formula; symmetry; case; theory; result
Nb2Mo; P-3m1, no. 164; -; PET-MAD-S 1.6 (machine-learned potential); lowest optical-branch frequency at the BZ center (negative for an imaginary mode) 145.8 cm⁻¹
B2 CuZn; -; +2% biaxial strain in the (111) plane; MACE-MPA-0 (machine-learned potential); lowest optical-branch frequency at the BZ center (negative for an imaginary mode) 164.2 cm⁻¹
CaF2-type cobalt disilicide; -; at 5 GPa; MACE-MPA-0 (machine-learned potential); lowest optical-branch frequency at the BZ center (negative for an imaginary mode) 328.2 cm⁻¹
alpha-Ti; P63/mmc; at 6 GPa; MEAM (force field); lowest optical-branch frequency at the BZ center (negative for an imaginary mode) 176.6 cm⁻¹
2H-SiC; P63mc; -; GFN1-xTB (tight binding); lowest optical-branch frequency at the BZ center (negative for an imaginary mode) 232.7 cm⁻¹
Sc2AlN3; P-3m1, no. 164; -; GGA-PBEsol; "lowest optical-branch frequency at the BZ center (negative for an imaginary mode) 185.7 cm⁻¹; average lattice thermal conductivity at 300 K 22.84 W/mK; lattice thermal conductivity κ_⊥ (normal to c) at 300 K 23.36 W/mK; c-axis component of the lattice thermal conductivity tensor at 300 K 21.78 W/mK; mean phonon thermal conductivity κ_ph at 300 K, excluding phonon-isotope scattering 22.84 W/mK"
AlB2N3; I-4m2; -1% biaxial strain in the (100) plane; GGA-PBEsol; "lowest optical-branch frequency at the BZ center (negative for an imaginary mode) 331.0 cm⁻¹; average lattice thermal conductivity at 300 K 207.6 W/mK; lattice thermal conductivity κ_⊥ (normal to c) at 300 K 240.5 W/mK; mean phonon thermal conductivity κ_ph at 300 K, excluding phonon-isotope scattering 222.0 W/mK"
Mo2CAl; P-6m2, no. 187; -; SevenNet-l3i5 (machine-learned potential); lowest optical-branch frequency at the BZ center (negative for an imaginary mode) 122.2 cm⁻¹